First-principles data

As measured, CsI (Pm-3m) has a static permittivity of 6.31 (298 K, at 1.6 kHz). According to r2SCAN+rVV10, CsCl-type CsI [Pm-3m] has an ε(0) of 6. Measurements on Be3Al2Si6O18 (P6/mcc) find a static permittivity of 6.75 (beryl). According to B3LYP, Be3Al2Si6O18 [P6/mcc] has an ε(0) of 5. When TlCl (Pm-3m) is measured, the static permittivity is 32 (CsCl type (B2), at 0.5 to 1 MHz). According to r2SCAN+D3, CsCl-type TlCl (remark: D3 may have made this false) has an ε(0) of 46. Experiment gives FeS2 (Pa-3) a static permittivity of 26.31 (infrared reflectivity oscillator fit). At the HSE06+D3 level, pyrite FeS2 shows an ε(0) of 11.